First-principles data

Q: What does r2SCAN give for Mg2Ag2Al [C2/c]?
A: The C11 is 153 GPa, the C12 is 52.1 GPa, the C13 is 44.7 GPa, the C22 is 56.8 GPa, the C23 is 43.6 GPa and the C33 is 113 GPa.

Q: What does r2SCAN give for Y2Zn3Sn [Pmm2]?
A: The (ρλ)_max (worst transport axis) is 19.5 ×10⁻¹⁶ Ω m².

Q: What does r2SCAN give for Ti2FeNiRh2Al2 [P-4m2]?
A: The g(E_F) is 0.47 per eV per atom.

Task: estimate the r2SCAN+U result for Br8Li2NpPb [P-1, triclinic].
Answer: convex hull distance ΔE_hull 32 meV atom⁻¹ and ρ 4.56 g/cm3

Task: estimate the r2SCAN result for BaGa5Rh2 [Immm, orthorhombic].
Answer: unscreened intraband plasma energy 4.58 eV, minimum unscreened plasma energy over polarizations 3.88 eV, lowest plasmon frequency 12.70 eV, plasmonic figure of merit −ε′/ε″ at 633 nm 0.40, solar absorptance of an opaque sample 39 % and visible light transmittance of a 10 nm film 30 %

Task: estimate the r2SCAN+U result for LiCdNp2O8 [Cmm2].
Answer: net magnetic moment μ 0.00 μB/atom

Task: estimate the r2SCAN+rVV10 result for C7H9N3O4 [P-1].
Answer: convex hull distance ΔE_hull 275 meV atom⁻¹, cohesive energy 4.73 eV atom⁻¹ and ρ 1.64 g/cm3

Task: estimate the r2SCAN result for As3Fe2 [R-3c, rhombohedral].
Answer: average volume per atom 15.9 Å³/atom

Task: estimate the r2SCAN result for AlPd6Sn2 [P-62m, hexagonal].
Answer: CIE 1976 lightness 80, CIE a* -4, b* value 2 and chroma in the CIE L*a*b* colour space 5

Q: What does r2SCAN give for Au4SbSn3Sr2 [P-4m2, tetragonal]?
A: The theoretical bandgap energy is 0.00 eV.

Task: estimate the r2SCAN+rVV10 result for C9H7CrO3 [P-1, triclinic].
Answer: electron effective mass m* 11.00 m₀

Task: estimate the r2SCAN result for tin-119 Mössbauer spectra of Cu2LaSn2 [I4/mmm, tetragonal].
Answer: Sn isomer shift δ (vs. CaSnO3 or SnO2) 1.75 mm/s, Mössbauer quadrupole splitting of tin -1.00 mm/s, V_zz(Sn) 12.0 ×10²¹ V/m² and EFG asymmetry parameter η at the Sn site 0.00